formula & space group & case & theory & average Mössbauer isomer shift (IS) referenced to InSb [mm/s] \\
\hline
NaBa4Sb3O & I4/mcm & 121Sb Mössbauer spectrum & r2SCAN+rVV10 & 0.75 \\